Simulation summary

strontium gallium arsenide (SrGa2As2) [P2/m], substitutional Sn on the As site, 2n site at (0.26, 0.5, 0.53)
functional: r2SCAN with HSE06 band edges
E(0/−) - E_VBM: 0.01 eV
E_CBM - E(0/−): 0.81 eV